We ran r2SCAN+rVV10 on a surface Rh atom (bonded to 9 Rh, and to Cl and Si of the adsorbate; 0.1 Å above the adsorbate-free surface's top heavy atom) beside the adsorbed product of the step SiCl4 → SiCl3* + Cl* on bare (111)-oriented rhodium surface (adsorbed at a surface density of 1.01 × 10¹⁴ per cm²) (remark: the product may have lower forms) and found that its minimum bond distance r_min(Rh–Rh) is 2.63 Å, its Rh-Rh bond length (max) is 2.75 Å, its Rh–Cl bond length to the adsorbate is 2.51 Å and its Rh–Si bond length to the adsorbate is 2.92 Å.